Computed values

formula & case & theory & remark & work of cleaving inside the Ir, leaving its interfacial layer attached [J/m²] \\
\hline
coincidence interface of Ir(111) with N-terminated TiN(111) & matched at 16:13 surface cells, rotated by 13.9°, TiN strained by 0.8% and 0.8% & DFT (PBEsol) & not checked against measurements; an idealized interface & 5.13 \\
coincidence interface of Ir(111) with N-terminated WC-type TaN(0001) & matched at 16:13 surface cells, rotated by 13.9°, TaN strained by 2.7% and 2.7% & r2SCAN meta-GGA & not checked against measurements; an idealized interface; its electronic or magnetic state is unsure & 4.73 \\